DFT results

| Formula | Symmetry | Method | Result |
|---|---|---|---|
| RuAs4 | P21/c, monoclinic | DFT-r2SCAN | hole effective mass along a direction 13° from [10−1] 0.39 m₀; b-axis hole effective mass 0.47 m₀; hole effective mass along a direction 10° from [101] 0.94 m₀ |
| Cs2TlUCl8 | P2/m, monoclinic | r²SCAN+U | μ_0M_s 0.025 T |
| TlPu3Br8 | R-3m, rhombohedral | r²SCAN+U | dNN(Pu–Br) 2.97 Å; dNN(Tl–Br) 3.35 Å |
| Ni2PtGa | P4/mmm, tetragonal | DFT-r2SCAN | abs. cross section per particle volume (small sphere in water, 400–700 nm) 14 μm²/μm³; abs. cross section per particle volume (small sphere in water, 700–1350 nm) 3.1 μm²/μm³ |